According to ωB97M-V/SMD//B3LYP-D4, the transition state in the aqueous cleavage of the Ge-Ge bond of Ge(GeH3)3-GeH3 (a cluster model of germanium) by HF2⁻ with NH4⁺ (3 further explicit waters, etchant at 1 mol/L, its parts already together, direct path with no adduct; at this point: Ge-F forms, Ge-Ge breaks and H transfer) has a Ge-Ge Wiberg bond order (bond to the leaving group) of 0.27, an intrinsic atomic orbital charge on the central Ge of 0.34 e, an intrinsic atomic orbital charge on the leaving Ge of -0.24 e and a Ge-F Wiberg bond order (forming bond) of 0.41.